Computed values

HSE06 run on Au₂Ba₈P₂TeSeS₂ (Pm) finished: energy of mixing from Ba4AuPSeS and Ba4AuPTeS in the Pm structure = -12.85 meV/atom